Computed values

When the reaction Ru(PhEt)(Et-chd) → Ru(PhEt)* + Et-chd (Ru(PhEt)(Et-chd) = (1-ethyl-1,4-cyclohexadiene)(ethylbenzene)ruthenium) on OH-terminated wz-CoO(0001), 5.7 bridge-bonded OH per nm², a model for cobalt's native oxide (lateral cell area 1.40 nm², under 10 Pa of gas) is calculated with transition-state theory on rev-vdW-DF2//r²SCAN+rVV10 (remark: this method missed its lab check on sticking probabilities; a lower path may exist; this method nearly closes the oxide's gap), the base-10 logarithm of the reverse rate coefficient in s⁻¹ at 250 °C is 1.3 and the decadic logarithm of the reaction probability per incident molecule at 250 °C is -9.0. We ran transition-state theory on rev-vdW-DF2//r²SCAN+rVV10 on the reaction C4H11O3Si* + H2 → Si(nBu)(OH)3 + H* at a full inhibitor layer of butyltrihydroxysilane (bound by Si(nBu)(OH)3 → SiC4H11O3* + ½ H2; 5.1 per nm²) on bare Ru(0001) (1.57 nm² cell, gas at 10 Pa) (remark: r2SCAN+rVV10 missed its lab check on layers' densities and losses; other bonds change too) and found that its base-10 logarithm of the reverse rate coefficient in s⁻¹ at 250 °C is 12.0, its −k_B d ln k_des/d(1/T) of the gaseous product at 250 °C is 1.08 eV and its lg(k_des/s⁻¹) for gaseous product desorption, T = 250 °C is 12.7. We ran transition-state theory on rev-vdW-DF2//r²SCAN+rVV10 on the reaction O-H* + Hf(OiPr)4 → O-Hf(OiPr)3* + iPrOH (Hf(OiPr)4 = tetraisopropoxohafnium) at a full inhibitor layer of (dimethylamino)trimethylsilane (bound by SiMe3(NMe2) + H* → SiC3H9* + C2H7N; 2.5 per nm²) on amorphous HfO₂ with 6.7×10¹⁴ OH/cm² (lateral cell area 1.19 nm², under 10 Pa of gas) (remark: not checked against measurements; a surface atom is drawn up, over an unknown barrier; from a constrained structure, not a true saddle; one patch of a glass that a learned potential made; the top may be a constrained point on the way into the layer; with estimated vibrations) and found that its base-10 logarithm of the reverse rate coefficient in s⁻¹ at 250 °C is 10.8 and its decadic logarithm of the reaction probability per incident molecule at 250 °C is -12.2. We ran transition-state theory on r²SCAN+rVV10 on the reaction Ru(tmm)(CO)3 → Ru(tmm)(CO)2* + CO* (Ru(tmm)(CO)3 = tricarbonyl(trimethylenemethane)ruthenium) on clean (100) facet of Cu (lateral cell area 1.01 nm², under 10 Pa of gas) (remark: this method missed its lab check on sticking probabilities; a higher saddle may lie on the way) and found that its base-10 logarithm of the reverse rate coefficient in s⁻¹ at 250 °C is 3.5. When the reaction Hf(NMe2)4 → C8H23HfN4* + H* (by C-H scission, on the surface's metal atoms; Hf(NMe2)4 = tetrakis(dimethylamido)hafnium) at a full inhibitor layer of (dimethylamino)trimethylsilane (bound by SiMe3(NMe2) → SiC5H14N* + ½ H2; 1.9 per nm²), less one molecule per cell, on uncovered cubic TaN(100) in a distorted form (lateral cell area 1.54 nm², under 10 Pa of gas) is calculated with transition-state theory on rev-vdW-DF2//r²SCAN+rVV10 (remark: not checked against measurements; its electronic state is in doubt; no path to this product was searched; the ideal slab's distortion is peculiar to this cell; with estimated vibrations), the base-10 logarithm of the reverse rate coefficient in s⁻¹ at 250 °C is -0.1. When the reaction [C4H10O3P]H* + Hf(NMe2)4 → [C4H10O3P]Hf(NMe2)3* + HNMe2 (Hf(NMe2)4 = tetrakis(dimethylamido)hafnium) at a full inhibitor layer of butylphosphonic acid (bound by BuPO3H2 + OH* → PC4H10O3* + H2O; 4.5 per nm²), less one molecule per cell, on monoclinic ZrO₂(1̄11), hydroxylated (4.5 bridging OH per nm²) (lateral cell area 1.33 nm², under 10 Pa of gas) is calculated with transition-state theory on r²SCAN+rVV10 (remark: not checked against measurements; a chelated product may be lower; the reference layer relaxed to a lower form; the top may be a constrained point on the way into the layer; with estimated vibrations), the base-10 logarithm of the reverse rate coefficient in s⁻¹ at 250 °C is 0.7. We ran transition-state theory on rev-vdW-DF2//r²SCAN+rVV10 on the reaction C2H3O2* → C2H3O* + O* at a full inhibitor layer of acetic acid (bound by AcOH → C2H3O2* + ½ H2; 7.4 per nm²) on clean (110) facet of W (supercell area of 1.48 nm²) (remark: r2SCAN+rVV10 missed its lab check on layers' densities and losses; the products may lie far above their lowest places; with estimated vibrations) and found that its base-10 logarithm of the reverse rate coefficient in s⁻¹ at 250 °C is 11.2. When the reaction Mo(NtBu)2(NMe2)* + H2 → MoH(NtBu)2* + HNMe2 on β-Si3N4(0001) with 6.0 OH and 6.0 NH per nm², carrying the product of O-H* + Mo(NtBu)2(NMe2)2 → O-Mo(NtBu)2(NMe2)* + HNMe2 (lateral cell area 1.50 nm², under 10 Pa of gas) is calculated with transition-state theory on r²SCAN+rVV10 (remark: not checked against measurements; the precursor's own reaction is doubtful; the reference surface relaxed to a lower form; the slab has a lower form), the base-10 logarithm of the reverse rate coefficient in s⁻¹ at 250 °C is 0.9, the −k_B d ln k_des/d(1/T) of the gaseous product at 250 °C is 0.90 eV, the log10 of the pre-exponential of the product desorption step in s⁻¹ at 250 °C is 17.6, the lg(k_des/s⁻¹) for gaseous product desorption, T = 250 °C is 8.9 and the decadic logarithm of the reaction probability per incident molecule at 250 °C is -16.1. When the reaction C4H10O3P* + H2 → BuPO3H2 + H* at a full inhibitor layer of butylphosphonic acid (bound by BuPO3H2 → PC4H10O3* + ½ H2; 5.4 per nm²) on bare Co(0001) (1.47 nm² cell, gas at 10 Pa) is calculated with transition-state theory on rev-vdW-DF2//r²SCAN+rVV10 (remark: r2SCAN+rVV10 missed its lab check on layers' densities and losses), the base-10 logarithm of the reverse rate coefficient in s⁻¹ at 250 °C is 8.8 and the decadic logarithm of the reaction probability per incident molecule at 250 °C is -11.0. When the reaction [C4H7O]* + MoO2Cl2 → Cl* + [C4H7O]MoO2Cl* at a full inhibitor layer of butanal (bound by butanal → C4H7O* + ½ H2; 5.6 per nm²) on bare TiN(100) (1.78 nm² cell, gas at 10 Pa) is calculated with transition-state theory on optB88-vdW//r²SCAN+rVV10 (remark: not checked against measurements; from a constrained structure, not a true saddle; the top may be a constrained point on the way into the layer; with estimated vibrations), the base-10 logarithm of the reverse rate coefficient in s⁻¹ at 400 °C is -0.9 and the decadic logarithm of the reaction probability per incident molecule at 400 °C is -9.6. We ran transition-state theory on rev-vdW-DF2//r²SCAN+rVV10 on the reaction C5H4N* + H2O → pyridine + OH* at a full inhibitor layer of pyridine (bound by pyridine → C5H4N* + H*; 3.8 per nm²) on bare C54-TiSi2(001) (1.57 nm² cell, gas at 10 Pa) (remark: r2SCAN+rVV10 missed its lab check on layers' densities and losses; other bonds change too; the slab has a lower form) and found that its base-10 logarithm of the reverse rate coefficient in s⁻¹ at 250 °C is -5.5, its −k_B d ln k_des/d(1/T) of the gaseous product at 250 °C is 1.32 eV and its lg(k_des/s⁻¹) for gaseous product desorption, T = 250 °C is 4.3. When the reaction Ru(EtCp)2 → C14H17Ru* + H* (by C-H scission; Ru(EtCp)2 = bis(ethylcyclopentadienyl)ruthenium) on clean (110) facet of Ta (lateral cell area 1.23 nm², under 10 Pa of gas) is calculated with transition-state theory on rev-vdW-DF2//r²SCAN+rVV10 (remark: this method missed its lab check on sticking probabilities; with estimated vibrations), the base-10 logarithm of the reverse rate coefficient in s⁻¹ at 250 °C is 3.5 and the decadic logarithm of the reaction probability per incident molecule at 250 °C is 0.0. We ran transition-state theory on r²SCAN+rVV10 on the reaction O-H* + MoCl5 → O-MoCl4* + HCl at a full inhibitor layer of FC6H4NH2 (bound by FC6H4NH2 + OH* → C6H5NF* + H2O; 3.6 per nm²), less one molecule per cell, on amorphous Al2O3 with 7.2 OH per nm² (1.11 nm² cell, gas at 10 Pa) (remark: not checked against measurements; one patch of a glass that a learned potential made; other bonds change too; the slab has a lower form; with estimated vibrations) and found that its base-10 logarithm of the reverse rate coefficient in s⁻¹ at 400 °C is 11.9. We ran transition-state theory on rev-vdW-DF2//r²SCAN+rVV10 on the reaction MoCl5 → MoCl4* + Cl* at a full inhibitor layer of acetic acid (bound by AcOH + OH* → C2H3O2* + H2O; 4.1 per nm²) on a-MoO₃ with 4.1 OH/nm² (Mo native oxide model) (lateral cell area 1.46 nm², under 10 Pa of gas) (remark: not checked against measurements; a product has no bond to the surface, and might desorb; a structure isn't fully relaxed; from a constrained structure, not a true saddle; may be too low, as electrons probably enter the slab's coarsely sampled conduction band; one patch of a glass that a learned potential made; the reference layer relaxed to a lower form; the top may be a constrained point on the way into the layer; with estimated vibrations) and found that its base-10 logarithm of the reverse rate coefficient in s⁻¹ at 400 °C is 6.3. When the reaction O-H* + HfCl4 → O-HfCl3* + HCl at a full inhibitor layer of (dimethylamino)trimethylsilane (bound by SiMe3(NMe2) + H* → SiC3H9* + C2H7N; 2.5 per nm²) on (101) surface of α-cristobalite SiO₂ with 4.9 single Si-OH groups per nm² (lateral cell area 1.63 nm², under 10 Pa of gas) is calculated with transition-state theory on ωB97M-V//r²SCAN+rVV10 (remark: not checked against measurements; from a constrained structure, not a true saddle; the true top may be higher; with estimated vibrations), the base-10 logarithm of the reverse rate coefficient in s⁻¹ at 250 °C is 12.9.